First-principles data

We ran RPBE on Zn-doped Σ13 (431)[1̄11] symmetric tilt grain boundary in bcc Mo (one impurity atom per 1.01 nm²) (remark: the same calculation in r2SCAN missed its lab check) and found that its segregation energy at the most stable site, relative to a substitutional site in bulk Mo (negative = favorable segregation) is -0.33 eV.